Computed values

Crystal	Space group	System	Functional	Remark	Result
LaYO₂I₂	Imma	-	SevenNet-l3i5+D3(BJ) (machine-learned potential)	-	average volume per atom 25 Å³/atom
HfZr₅N₆O₃	Cm	-	MACE-MPA-0+D3(BJ) (machine-learned potential)	-	ΔHf -2.2 eV atom⁻¹
RhAl₃	Pm-3m	neutral H interstitial, 32-atom cell, Al-rich	GGA-PBEsol	-	energy of formation 1.0 eV
Nb₃MoN₄	Pmm2	neutral Nb vacancy (site 3 of 3), 32-atom cell	GGA-PBE	-	D(E) averaged from about 0.4 eV below to about 0.4 eV above EF 0.256 states/eV per atom
MgCdZn₄O₆	Cm	-	MACE-MPA-0 (machine-learned potential)	without LO-TO splitting	maximum zone-center phonon frequency (no LO-TO splitting) 511 1/cm
ScS	-	(110) film, about 9 Å thick	rVV10	-	D(E) averaged from about 0.2 eV below to about 0.2 eV above EF 0.758 states/eV per atom
ordered Si₀.₇₅Ge₀.₂₅O₂	P3m1	-	r²SCAN+D3(BJ)	-	ΔHf -2.6 eV atom⁻¹
HfZr3O8	P-42m	Y substituting for Zr (4-fold site), 8.33% Y	r2SCAN meta-GGA	-	a 5.112 Å; unit-cell parameter c 5.198 Å; mean dopant–neighbour distance over the 4 closest atoms 2.234 Å; lattice volume change on a per-atom basis 0.953 %
Sc3AlN4	P21/m	(010) surface, 7.7 Å film	GGA-PBEsol	-	mean nearest-neighbor separation 2.043 Å; distance between the top and bottom atomic planes of the slab 6.218 Å; shortest interatomic distance d_min 1.880 Å
lanthanum borate	-	(010)-cut slab, about 8 Å thick, with Se for the outermost O	WC	-	electron affinity 3.3 eV
HfZr4O10	I4/m	(101) surface, 8.5 Å film	DFT-LDA	-	electron affinity 2.8 eV
GeSSe	-	neutral S vacancy in a sheet, 36-atom cell, from the pure elements	GGA-PBE	-	energy of formation 0.3 eV